* yttrium rhenium boride YReB4 in Pbam: DFT (r2SCAN) cell volume per atom 10 A^3/atom
* CuZnBeSi4BN8 in Pmn21: hybrid DFT (HSE06) cell volume per atom 9 A^3/atom
* Ba3Si6O12N2 in P-3: DFT (r2SCAN) cell volume per atom 14 A^3/atom
* TaWTcC2N in Pmm2: DFT (r2SCAN) cell volume per atom 10 A^3/atom